hexagonal BN (P6̄m2, hexagonal), substitutional silicon impurity at the boron site (SiB) (site 1 of 2), 1 of 18 replaced / r²SCAN+rVV10 / total spin magnetic moment of the cell 1 μB / maximum spin magnetic moment on a single atom 0.276 μB